DFT results

| formula | case | method | remark | ¹¹⁵In C_Q magnitude (mean of 28 In sites) [MHz] | min abs(C_Q) for ¹¹⁵In over 28 sites where that atom is In [MHz] | max. absolute ¹¹⁵In QCC (C_Q, 28 In sites) [MHz] | 1σ spread in the magnitude of C_Q(¹¹⁵In) across 28 In sites [MHz] | average magnitude of C_Q = e²qQ/h for ¹¹⁵In over the 5 sites with In–O coordination number 3 [MHz] | average magnitude of C_Q = e²qQ/h for ¹¹⁵In over the 16 sites with In–O coordination number 4 [MHz] |
|---|---|---|---|---|---|---|---|---|---|
| a-InGaZnO4 obtained at a quenching rate of 270 K ps⁻¹ | metal with a share of the trapped electrons at an O vacancy (charge 0) | r2SCAN | such values missed their lab check, which had only other elements; a learned potential made the glass; some sites aren't minima in HSE06; some sites include a lasting rearrangement of the glass | 242 | 122 | 395 | 82 | 309 | 225 |